Calculated properties

* interstitial oxygen near the interface between amorphous HfO2 and the underlying amorphous InGaZnO4, 1.1 Å into the amorphous InGaZnO4 layer from interface #1, charge-+2 geometry bonded to 1 Hf + 1 O + 1 Zn, charge--2 geometry bonded to 2 In + 1 Zn: DFT-HSE06 (remark: one site in one model; includes a wider rearrangement of the stack; the defect moves or rebonds away from this site; not converged with the cell's size; this method missed its lab check) (+2/-1) charge transition level above the VBM of amorphous InGaZnO4 1.25 eV, depth of the (+2/-1) defect level below the conduction band edge of amorphous InGaZnO4 1.38 eV, (+2/-1) charge transition level above the VBM of amorphous HfO2 0.99 eV, depth of the (+2/-1) defect level below the conduction band edge of amorphous HfO2 4.57 eV
* Mo_Al defect near the interface between amorphous Al2O3 and the amorphous InGaZnO4 beneath it, site in the amorphous Al2O3 film, 0.6 Å off interface 2, CN = 4 (O): DFT-HSE06 (remark: one site in one model; one charge is only metastable; includes a wider rearrangement of the stack; not converged with the cell's size; this method missed its lab check) (+2/+1) charge transition level above the VBM of amorphous InGaZnO4 2.87 eV, depth of the (+2/+1) defect level below the conduction band edge of amorphous InGaZnO4 -0.25 eV, (+2/+1) charge transition level above the VBM of amorphous Al2O3 2.72 eV, depth of the (+2/+1) defect level below the conduction band edge of amorphous Al2O3 2.72 eV
* N-for-O substitution near the interface of a-SiO2 capping a-InGaZnO4 (model 2), 1.5 angstroms inside the InGaZnO4 (amorphous) from interface 1: HISS (remark: one site in one model; a metastable level in HSE06; the glass itself may hold the carrier; the defect moves or rebonds away from this site; an unsure charge correction; the same calculation in HSE06 missed its lab check) (+4/+3) charge transition level above the VBM of amorphous InGaZnO4 3.14 eV